Simulation summary

When Ba2 Ge1 Zn1 (Fm-3m, cubic) (in the Ba2ZnSn lattice) is calculated with PBEsol, the minimum optical phonon frequency ω_min at the Γ point (imaginary modes negative) is 57.87 1/cm.
We ran PBEsol on Al2 In1 N4 Y1 (I-4, tetragonal) (biaxial ε_∥ = +4.5%, (001) plane) and found that its minimum optical phonon frequency ω_min at the Γ point (imaginary modes negative) is 165.6 1/cm.
We ran HSE06 on S4 Sc2 Ti1 (Cmmm, orthorhombic) and found that its minimum optical phonon frequency ω_min at the Γ point (imaginary modes negative) is 108.1 1/cm.
When Al2 N3 Sc1 (Imm2, orthorhombic) is calculated with PET-OMat-S (machine-learned potential), the minimum optical phonon frequency ω_min at the Γ point (imaginary modes negative) is 211.5 1/cm.